According to GGA-PBEsol, the band of the symmetric N-H stretch of weakly hydrogen-bonded NH2 bonded to Si (2 modes per cell) at the reacting site after the step Mo(CO)6 → Mo(CO)5* + CO on (0001)-oriented β-Si₃N₄ with 6.0 NH₂ and 6.0 NH surface species per nm² (cell area 1.5 nm²) (remark: the product may have lower forms) has an average length of the bonds undergoing the stretching vibration of 1.022 Å. According to r2SCAN+rVV10, the band of the C-C stretch of CH bonded to two C and Hf (mixed with the skeletal bend at Hf bonded to five C, N and two O; the lower in wavenumber of 2 such; one mode per cell) at the reacting site after the step O-H* + O-Hf(C5H5)(NMe2)2* → (O)2Hf(C5H5)(NMe2)* + HNMe2 (earlier: HfCp(NMe2)3 binds at O-H and loses NMe2 as HNMe2) on amorphous SiO₂ surface model (OH coverage = 4.1 nm⁻²) (cell area 1.5 nm²) (remark: one small patch, and a learned potential made the glass; the product may have lower forms) has an average length of the bonds undergoing the stretching vibration of 1.416 Å, a Cartesian force constant of the bonded pair projected onto the bond axis of 28.9 eV/Å² and a relative weight of the specified vibration in the band of 63 %. According to r2SCAN+rVV10, the band of the C-Si stretch of SiH2 bonded to C and Cl (mixed with the skeletal bend at C bonded to four Si; one mode per cell) at the reacting site after the step SiH2Cl2(g) → SiH2Cl* + Cl* (at the two atoms of one dimer (bare Si and bare C)) on Si(001)-(2×1) slab with the remaining surface sites passivated by hydrogen (cell area 2.4 nm²) (remark: the product may have lower forms) has an average length of the bonds undergoing the stretching vibration of 1.888 Å, a Cartesian force constant of the bonded pair projected onto the bond axis of 11.5 eV/Å² and a relative weight of the specified vibration in the band of 57 %. At the rev-vdW-DF2 level, the band of the O-H stretch of weakly hydrogen-bonded OH bonded to two Al (3 modes per cell) at the reacting site before the step O-H* + O-HfCl3* → (O)2HfCl2* + HCl (earlier: HfCl4 binds at O-H and loses Cl as HCl) on hydroxylated α-Al₂O₃(0001) with a bridging OH density of 15.3 nm⁻² (cell area 1.4 nm²) shows an average length of the bonds undergoing the stretching vibration of 0.976 Å.